HSE06 gives cubic Ar2LaInF6 (Fm-3m, no. 225) a magnetic moment of 0.00 μ_B/atom.
HSE06 predicts that rhombohedral Ti2ZnMgO6 (R3, no. 146) has a magnetic moment of 0.00 μ_B/atom.
PBE gives monoclinic CrGd3S6 (C2/m, no. 12) a magnetic moment of 0.00 μ_B/atom.
r2SCAN gives NaY(CO3)2 (R-3) a magnetic moment of 0.00 μ_B/atom.
r2SCAN predicts that orthorhombic NbNBr (Pmmn, no. 59) has a magnetic moment of 0.00 μ_B/atom.
r2SCAN+rVV10 gives Li2Mn3Te4 (I-42m) (remark: the magnetic order is undecided) a magnetic moment of 0.56 μ_B/atom.
r2SCAN predicts that WMoO6 (P21/c) has a magnetic moment of 0.00 μ_B/atom.
HSE06 gives monoclinic Ca2Si5N8 (Cc, no. 9) a magnetic moment of 0.00 μ_B/atom.
PBE gives cubic HfSi (Pm-3m, no. 221) a magnetic moment of 0.00 μ_B/atom.
PBE gives tetragonal InPd2Hf2Sb (I-42d, no. 122) a magnetic moment of 0.00 μ_B/atom.
PBE predicts that LiCr(CN2)2 (Pnnm) has a magnetic moment of 0.00 μ_B/atom.
r2SCAN+rVV10 predicts that trigonal PdNiTe2 (P-3m1, no. 164) has a magnetic moment of 0.00 μ_B/atom.
r2SCAN gives CaBiF7 (P21) a magnetic moment of 0.00 μ_B/atom.
PBEsol predicts that hexagonal Fe5Si3C (P6_3/mcm, no. 193) has a magnetic moment of 0.62 μ_B/atom.
r2SCAN predicts that hexagonal Be8Zr9Si4Te3 (P-62m, no. 189) has a magnetic moment of 0.00 μ_B/atom.
r2SCAN gives Sr5Cr3Ru3O17 (Cm) a magnetic moment of 0.00 μ_B/atom.
LDA predicts that tetragonal Ti2OTe2 (I4/mmm, no. 139) has a magnetic moment of 0.00 μ_B/atom.
r2SCAN predicts that tetragonal Tl3CdCs (P4/nmm, no. 129) has a magnetic moment of 0.00 μ_B/atom.
r2SCAN predicts that tetragonal Tl2TeI2Cl4 (I4/m, no. 87) has a magnetic moment of 0.00 μ_B/atom.
r2SCAN+U+rVV10 gives (NO2)CoNF4 (Cm) a magnetic moment of 0.00 μ_B/atom.
r2SCAN+U gives CaYV2O6 (P1) a magnetic moment of 0.00 μ_B/atom.
r2SCAN gives monoclinic Zn4Co2Y5 (P2/m, no. 10) a magnetic moment of 0.12 μ_B/atom.
r2SCAN+rVV10 predicts that trigonal NaRbSb2O6 (P-31m, no. 162) has a magnetic moment of 0.00 μ_B/atom.
HSE06 gives CuGaCl4 (P-42c) a magnetic moment of 0.00 μ_B/atom.
r2SCAN+rVV10 predicts that tetragonal Zn2CuTlTe4 (I-42m, no. 121) has a magnetic moment of 0.00 μ_B/atom.
r2SCAN predicts that monoclinic Rh3Y2Si5 (C2/c, no. 15) has a magnetic moment of 0.00 μ_B/atom.
HSE06 gives cubic HfCu3LiS4 (P-43m, no. 215) a magnetic moment of 0.00 μ_B/atom.
r2SCAN predicts that tetragonal Pd2Fe5LiN2 (I4/mmm, no. 139) has a magnetic moment of 1.49 μ_B/atom.
HSE06 gives cubic Zn4SeS3 (P-43m, no. 215) a magnetic moment of 0.00 μ_B/atom.
PBE predicts that KLi3Bi (P-3m1) has a magnetic moment of 0.00 μ_B/atom.
r2SCAN predicts that tetragonal Ru2MgNaP2 (P4mm, no. 99) has a magnetic moment of 0.00 μ_B/atom.
When MoFe2O4 (inverse spinel, Fd-3m) is measured, the saturation moment per atom is 0.0257 μB (0 K). r2SCAN+U gives tetragonal MoFe2O4 (P4_122, no. 91) a magnetic moment of 0.29 μ_B/atom.